Simulation summary

Compound, Case, Functional, Mean net Bader charge of Sb [e], Mean net Bader charge of Hf [e], Mean net Bader charge of Zr [e], Mean net Bader charge of O [e]
polar orthorhombic (Pca21) Hf0.5Zr0.5O2 with Sb on 18.8% of the cation sites and compensating vacancies on 4.69% of the O sites, "stress-free, one quasi-random Hf13Zr13Sb6O61 cell", r2SCAN+rVV10, 1.99, 2.73, 2.68, -1.35